DFT results

formula & system & functional & remark & result \\
\hline
gas-phase DEA reaction ReO2Cl2 + e⁻ → ReO2Cl + Cl⁻ & - & PBE0-D3(BJ)//ωB97X-D3(BJ) & not checked against measurements & thermochemical onset at 0 K -0.17 eV \\
MoI adsorbed on the Si-terminated (10-11) surface of hexagonal MoSi2 & - & rev-vdW-DF2 & this method missed its lab check & formation energy with Mo(s), HI(g) and H2(g) as reference states -1.13 eV \\
elementary step SiCl2F2* → SiCl2F* + F* over the silicon-terminated (021) facet of C49-phase TiSi2 (axis convention a < c < b) & - & RPBE//rev-vdW-DF2 & not checked against measurements & reaction energy relative to isolated adsorbed species, without coadsorbate interactions -0.12 eV \\
the reaction AlH(CH3)2I* + TaI4* → Al(CH3)2I* + TaHI4* on Al-terminated Al3Ta(110) & - & RPBE//rev-vdW-DF2 & close to its periodic image, so may depend on the cell's size; only an estimate, as no saddle converged; further bonds break past the saddle & activation barrier with respect to the separately adsorbed reactants 1.79 eV \\
Mo(110), with half a layer of O in threefold hollows (2×1) & N atom (in C2H6N; bonded to 2 C, and to 2 Mo of the surface) of the adsorbed product of the step Ti(NMe2)4 → Ti(NMe2)3* + NMe2*, coverage 0.89 per nm² & r2SCAN on r2SCAN+rVV10 geometries & the product may have lower forms & Bader effective charge of nitrogen in the ground state -1.20 e; Bader charge on N in the core-hole state, including the charge of the hole -1.18 e; Bader electron gain ΔN of the adsorbate in response to core ionization (overestimates the transferred charge) 0.63 \\
low-density amorphous structure of InGaZnO4 at 4.75 grams per cubic centimetre & In atom (neighbours O at 2.12, 2.15, 2.17, 2.25 and 2.43 Å; H at 1.91 Å; nearest metal Zn at 3.01 Å; 1.91 Å from the defect) at an O vacancy holding two H (charge 0; as two H on metals; the missing O was bonded to 2 In and 1 Ga; nearest metals Ga at 1.7 Å, In at 2.0 Å, In at 2.4 Å, Ga at 3.3 Å and Zn at 3.8 Å) & r2SCAN ΔSCF & not checked against measurements; a learned potential made the glass & In 3d BE shift vs. mean In BE of the defect-free film -0.12 eV \\
gas-phase dissociative electron attachment e⁻ + InMe(OEt) → InMe⁻ + OEt & - & CCSD(T)//ωB97X-D3(BJ) & not checked against measurements; a structure keeps a stray imaginary mode & thermochemical onset at 0 K 1.71 eV \\
isolated neutral O–Ge diatomic system & lowest electronic state identified & scalar-relativistic r2SCAN & - & highest occupied molecular orbital energy at a separation of 0.15 Å -2.00 eV; highest occupied molecular orbital energy at a separation of 0.2 Å -2.45 eV; highest occupied molecular orbital energy at a separation of 0.25 Å -2.74 eV; highest occupied molecular orbital energy at a separation of 0.3 Å -1.96 eV; highest occupied molecular orbital energy at a separation of 0.35 Å -3.48 eV; highest occupied molecular orbital energy at a separation of 0.4 Å -3.29 eV \\
clean Si(001) 2×1 & reaction AsH3(g) → AsH2* + H* (dissociative adsorption) at facing atoms of two dimer rows (bare Si and bare Si), 2.36 nm² supercell & HSE06-D3(BJ)//r2SCAN+rVV10 & not checked against measurements; a state with two lone dangling bonds may have a lower, spin-polarized form & E(product) − E(separated reactants) -2.32 eV \\
amorphous mixed oxide of indium, gallium and zinc in the atomic proportions 1:4:1 & O atom (neighbours Ga at 1.89 Å (which has 4 O), Ga at 1.91 Å (5 O), Ga at 2.03 Å (4 O); 2.38 Å from the defect) at interstitial H (charge -1; as H on metal; nearest metals Zn at 1.6 Å, Ga at 1.8 Å, Ga at 2.7 Å, Ga at 3.4 Å and Ga at 3.4 Å) & LAK ΔSCF on r2SCAN geometries & not checked against measurements; a learned potential made the glass; usually not the lowest form at this charge; without the cell's charged background, about 0.2 eV higher per unit of positive charge & O 1s BE shift vs. mean O BE of the defect-free film 0.28 eV \\
La-doped wurtzite AlN with La on 8.33% of cation sites & (0001) film, in-plane biaxial strain -2%, a single quasi-random Al44La4N48 configuration & PBEsol & not checked against measurements & lattice constant a 3.123 Å; lattice constant c 5.147 Å \\
Ba-substituted polar orthorhombic HfO2 with Ba on 3.12% of cation sites and 1.56% of the O sites vacant to compensate it & epitaxially strained to the (111) plane of the polar phase at -2% biaxial strain, in its own lowest-energy orientation, single Hf31BaO63 SQS & r²SCAN & not checked against measurements & relative energy with respect to the ferroelectric Pca2_1 film 0.0 meV per formula unit \\